Calculated properties

| crystal | symmetry | theory | remark | E_onset (direct absorption, α = 1/μm) [eV] | calculated optical absorption onset relative to E_g [eV] | E_onset (direct absorption, α = 10/μm) [eV] | α_dir(589 nm) [per μm] | η_max of an ideal 0.5 μm thick solar cell (direct transitions only) [%] |
|---|---|---|---|---|---|---|---|---|
| Ca₂F₈NaTl | Pmmm | r2SCAN shifted to the HSE06 gap | - | 5.21 | 0.90 | 6.08 | 0.00 | 0.0 |
| Cl₄F₂GeK₂ | C2/m | r2SCAN shifted to the HSE06 gap | - | 5.27 | 0.70 | 5.74 | 0.00 | 0.0 |
| Y2Be2FeSi2O10 | P21/c | r2SCAN+U shifted to the HSE06 gap | - | 5.54 | 1.32 | 6.59 | 0.00 | 0.0 |
| CdCs₂O₄Th | P2/m | r2SCAN shifted to the HSE06 gap | - | 4.09 | 0.48 | 4.90 | 0.00 | 0.0 |
| O₇TeThW | P2₁/c | r2SCAN shifted to the HSE06 gap | - | 4.85 | 0.27 | 5.31 | 0.00 | 0.0 |
| NaO₄SiTl | Pnma | r2SCAN shifted to the HSE06 gap | - | 3.45 | 0.55 | 4.31 | 0.00 | 1.3 |
| K2ThW3O12 | R-3m | r2SCAN shifted to the HSE06 gap with spin–orbit coupling | - | 3.95 | 0.59 | 4.43 | 0.00 | 0.2 |
| KS₂Sm | R3̄m | r2SCAN+rVV10 shifted to the HSE06 gap | 4f levels left out | 3.75 | 0.61 | 3.85 | 0.00 | 0.3 |
| C₄H₇N₃O₂ | P2₁/c | r2SCAN+rVV10 shifted to the HSE06 gap | - | 4.85 | 0.07 | 4.87 | 0.00 | 0.0 |
| C₅H₁₁CuN₃O₃ | P1̄ | r2SCAN+rVV10 shifted to the HSE06 gap | - | 4.47 | 0.02 | 4.47 | 0.00 | 0.0 |
| C₉H₂₁Bi | Pc | r2SCAN+rVV10 shifted to the HSE06 gap | - | 4.70 | 0.00 | 4.80 | 0.00 | 0.0 |
| As₃CsHf₂O₁₂ | R3̄c | r2SCAN shifted to the HSE06 gap | - | 7.06 | 0.57 | 7.25 | 0.00 | 0.0 |
| CsF₆NaPt | P312 | r2SCAN shifted to the HSE06 gap | - | 5.13 | 0.05 | 7.63 | 0.00 | 0.0 |
| AcNpO5 | Immm | r2SCAN shifted to the HSE06 gap | - | 3.80 | 0.78 | 3.89 | 0.00 | 0.6 |
| BrInO₃Sr₂ | P4/nmm | r2SCAN+rVV10 shifted to the HSE06 gap | - | 4.40 | 0.78 | 5.06 | 0.00 | 0.0 |
| CdTaO3F | P21/m | r2SCAN shifted to the HSE06 gap | - | 5.98 | 0.51 | 6.35 | 0.00 | 0.0 |
| C9H19ClN2O2S2Si | Pc | r2SCAN+rVV10 shifted to the HSE06 gap | - | 4.95 | 0.13 | 5.59 | 0.00 | 0.0 |
| HI₃O₈ | P2₁/c | r2SCAN+rVV10 shifted to the HSE06 gap | - | 3.80 | 0.07 | 4.44 | 0.00 | 0.3 |
| tetragonal SrZrO3 | I4/mcm | r2SCAN shifted to the HSE06 gap | - | 5.42 | 0.19 | 5.75 | 0.00 | 0.0 |
| Rb2(PF6)Cl | C2/m | r2SCAN shifted to the HSE06 gap | - | 6.58 | 0.21 | 8.18 | 0.00 | 0.0 |
| orthorhombic Bi₄O₁₂Ti₃ | Aea2 | r2SCAN shifted to the HSE06 gap | - | 4.48 | 0.47 | 4.65 | 0.00 | 0.0 |
| HfLaO₆Sb | P3̄1c | r2SCAN shifted to the HSE06 gap | - | 5.87 | 0.42 | 6.16 | 0.00 | 0.0 |
| CsMgScF6 | Imma | r2SCAN shifted to the HSE06 gap | - | 8.88 | 0.31 | 9.55 | 0.00 | 0.0 |
| ClMoO₄Tm | C2/m | r2SCAN shifted to the HSE06 gap | 4f levels left out | 4.36 | 0.63 | 5.02 | 0.00 | 0.0 |